Simulation summary

Li2ScO2F (Pmmn) by DFT-r2SCAN => B0 106 GPa
MgCoSi (#62) by DFT-r2SCAN => B0 128 GPa
GaP by DFT-r2SCAN => B0 88 GPa; vs measured: bulk modulus = 88.8 GPa
Sr7PbO8 (#225) by DFT-r2SCAN => B0 95 GPa
TiMnSn4 (#180) by DFT-r2SCAN => B0 67 GPa
Ni2IrPt2Cu9Ga2 (P2/m) by r²SCAN+rVV10 => B0 198 GPa
TaRu2 (#62) by DFT-r2SCAN => B0 281 GPa
CuV(PO4)2 (#11) by DFT-r2SCAN => B0 51 GPa